DFT results

[PBE0-D3(BJ)] gaseous RuOF (remark: a ground state's spin is unsure): energy of the quartet relative to the doublet = 9.2 kJ/mol
[ωB97M-V//PBE0-D3(BJ)] gaseous Co(dmap)2, dmap: 1-dimethylamino-2-propoxo: energy of the quartet relative to the doublet = 21.3 kJ/mol
[PBE0-D3(BJ)] gaseous Co(EtCp)2 (remark: a ground state's spin is unsure): energy of the quartet relative to the doublet = 21.3 kJ/mol
[PBE0-D3(BJ)//ωB97X-D3(BJ)] gaseous Ir((CH3)3CNH)F5 (remark: spin-contaminated; strong spin-orbit coupling is left out): energy of the quartet relative to the doublet = 9.4 kJ/mol